First-principles data

Calculations on the gas-phase CH3CH2I oxidative addition to Rh(Me-amd)(CO)2 (product Rh(Me-amd)(C2H5)I(CO)2) (Me-amd: N,N'-dimethylacetamidinate) with PBE0-D3(BJ)//ωB97X-D3(BJ) (remark: the same calculation in ωB97M-V missed its lab check on activation energies; backside and radical paths weren't searched) yield an enthalpy of activation at 298 K (singlet pathway, from separated reactants) of 149.0 kJ mol⁻¹.
Calculations on the band of the O-H stretch of OH bonded to Ga (the higher in wavenumber of 2 such; one mode per cell) at the reacting site after the step O-GaMe2* + H2O → O-GaMe(OH)* + CH4 (earlier: GaMe3 binds at O-H and loses Me as CH4) on amorphous InGaZnO4 slab bearing 6.9 OH per square nanometer of surface (supercell cross-section 1.2 nm²) with r2SCAN+rVV10 (remark: not checked against measurements; one small patch, and a learned potential made the glass; the product may have lower forms) yield an out-of-plane IR intensity per cell of 1.5 km/mol.